HSE06 ΔSCF on r2SCAN+rVV10 geometries gives an N atom (in C6H18HfN3; bonded to 2 C and Hf; one of 2 alike) of the adsorbed product of the step O-H* + Hf(NMe2)4 → O-Hf(NMe2)3* + HNMe2 on hydroxylated m-HfO₂(001) at a bridging OH coverage of 7.6 nm⁻² (coverage = 0.95/nm2) (remark: its lab check passed, but had no case like this; the product may have lower forms) a core-level N 1s binding energy (from the vacuum level of the adsorbate-free surface, calibrated to one measured line) of 402.48 eV.
LAK on r2SCAN geometries gives an O atom (bonded to 1 Ga and 3 Zn; 2.88 Å from the defect) at an O vacancy holding one H (charge -1; as H on metal; the missing O was bonded to 2 Ga and 2 Zn; nearest metals Ga at 1.5 Å, Ga at 1.6 Å, Zn at 1.9 Å, Zn at 2.4 Å and Zn at 2.9 Å) in amorphous Ga-Zn-O with Ga:Zn = 1:1 (remark: such values missed their lab check; a learned potential made the glass; metals trap two of the electrons, and in HSE06 such forms are almost never as stable as charge +1) a quadrupole coupling C_Q of ¹⁷O of 3.67 MHz.
r2SCAN meta-GGA predicts that V_In + 3 H near the a-HfO₂/a-In₃GaZn₂O₈ interface (at a depth of 3.2 Å in amorphous In₃GaZn₂O₈ from interface 1) (remark: one site in one model; this method missed its lab check) has a O-H bond length (charge state 0) of 0.974 Å, a harmonic O-H stretch wavenumber (charge state 0) of 3601 cm-1, an anharmonic O-H stretch wavenumber (charge state 0) of 3392 cm-1, a harmonic O-D stretch wavenumber (charge state 0) of 2622 cm-1 and an anharmonic O-D stretch wavenumber (charge state 0) of 2511 cm-1.
ωB97X-D3(BJ) gives gaseous VF3 (name: vanadium trifluoride) a shortest V-F distance (center to ligand) of 1.741 Å, a longest V-F distance (center to ligand) of 1.754 Å, a smallest F-V-F angle of 112 degrees and a largest F-V-F angle of 124 degrees.
transition-state theory on PBE0-D3(BJ) gives the gas-phase reaction GaH2Cl → GaH + HCl (remark: not checked against measurements) a log10 of the high-pressure rate constant in s⁻¹ (200 °C) of -9.5, a log10 of the high-pressure rate constant in s⁻¹ (300 °C) of -5.4 and a log10 of the high-pressure rate constant in s⁻¹ (400 °C) of -2.5.
RPBE//rev-vdW-DF2 predicts that the NiSi(010) surface step CHNH(ad) → CNH(ad) + H(ad) (Ni/Si-terminated, cell edges b < a < c) (remark: not checked against measurements) has a reaction energy (each species adsorbed separately) of 0.61 eV.
PBE0-D3(BJ) on r2SCAN+rVV10 geometries predicts that the reaction Ta-N + HF → Ta-F + H-N of one molecule with one Ta-N bond in amorphous Ta3N5 (at one 2.16 Å bond picked as typical, with the attacked Ta bonded to 7 N, and the leaving N to 4 Ta at angles of 101°, 102° and 138° to the bond) (remark: the same calculation in r2SCAN+rVV10 missed its lab check on reaction energies; a learned potential made the glass; other bonds change too; the search is unsure in glasses with a metal; the molecule falls apart with no barrier; the search may have missed a lower form) has a reaction energy (from the free gas and the empty glass, negative if favourable) of 0.49 eV.
r2SCAN meta-GGA predicts that the body-centred cubic W(001) / Cl / body-centred cubic W(001) stack with Cl at 8.3 × 10¹⁴ cm⁻² (listed in order from bottom to top, close-packed rows aligned in plane) (remark: an idealized interface) has a mean Bader charge of the interlayer's Cl atoms of -0.70 e and a shortest Cl-W distance of 2.35 Å.
ωB97X-D3(BJ) predicts that gaseous MoF5(OH)⁻ (doublet, anion of: pentafluoro(hydroxo)molybdenum) has a shortest Mo-F distance (center to ligand) of 1.861 Å, a longest Mo-F distance (center to ligand) of 1.921 Å, a Mo-O distance of 1.913 Å, a smallest F-Mo-F angle of 87 degrees, a largest F-Mo-F angle of 177 degrees and a smallest F-Mo-O angle of 87 degrees.
HISS predicts that an O vacancy near the interface of SiO₂ on polar GaN surfaces (depth 1.2 Å in a-SiO₂ from interface 1 with the Ga face (0001) of GaN, site with 1 Ga and 1 Si neighbours) (remark: one site in one model; a metastable level in HSE06; the same calculation in HSE06 missed its lab check) has a transition level above valence band of GaN (+2/+1) of 3.07 eV and a transition level above valence band of GaN (+1/0) of 2.73 eV.
r2SCAN meta-GGA gives wurtzite AlN with Be on 8.33% of the cation sites and Zr on 8.33% of the cation sites (stress-free, one quasi-random Al40Be4Zr4N48 cell) (remark: the same calculation in r2SCAN+rVV10 missed its lab check) an electromechanical coupling kt² of 8.0 %.
ωB97X-D3(BJ) gives gaseous GeOBr⁺ (singlet, rearranged, cation of: bromooxogermanium) a Ge-O distance of 1.762 Å, a Ge-Br distance of 2.553 Å and a Br-Ge-O angle of 47 degrees.
B2GP-PLYP-D3(BJ)//ωB97X-D3(BJ) predicts that the gas-phase dissociation SiMe2Br2 → SiMe2Br + Br (remark: not checked against measurements) has a bond dissociation energy at 0 K of 4.11 eV.
transition-state theory on r2SCAN+rVV10 gives the reaction SiH2(g) + CH3* → CH2(SiH3)* (insertion in a surface bond) at a surface C atom at a step's edge on stepped 4H-SiC(0001) surface with bilayer steps, H-terminated except at the reaction site (neighbouring C capped by H, 2.62 nm² simulation cell) (remark: not checked against measurements; a structure isn't fully relaxed) a log10 of the rate of crossing the barrier in s⁻¹ (from the gas at 1 Torr, per free site, 1100 °C) of 1.4, a log10 of the rate of crossing the barrier in s⁻¹ (from the gas at 1 Torr, per free site, 1350 °C) of 1.7 and a log10 of the rate of crossing the barrier in s⁻¹ (from the gas at 1 Torr, per free site, 1600 °C) of 1.9.
transition-state theory on ωB97M-V//r2SCAN+rVV10 gives the reaction N-H* + HfCp2Me2 → N-Hf(C5H5)Me2* + CpH (HfCp2Me2 = bis(cyclopentadienyl)dimethylhafnium) on amorphous Si3N4 with 4.3 NH2 and 4.3 NH per nm² (1.16 nm² cell, gas at 10 Pa) (remark: r2SCAN+rVV10 missed its lab check on sticking probabilities; an approximate top, which may be no true saddle; its edge-sharing tetrahedra may be unusually reactive; one patch of a glass that a learned potential made; the slab has a lower form; with estimated vibrations) a log10 of the net rate per site in s⁻¹, ignoring competing reactions (150 °C) of -16.2, a log10 of the net rate per site in s⁻¹, ignoring competing reactions (250 °C) of -13.5, a log10 of the net rate per site in s⁻¹, ignoring competing reactions (350 °C) of -11.6 and a log10 of the net rate per site in s⁻¹, ignoring competing reactions (450 °C) of -10.3.
r2SCAN-D4//ωB97X-D3(BJ) gives the gas-phase dissociative ionization e⁻ + IrCp(CO)(N2) → IrCp(CO) + N2⁺ + 2 e⁻ (remark: not checked against measurements; a ground state's spin is unsure) a thermochemical threshold energy at 0 K of 17.08 eV.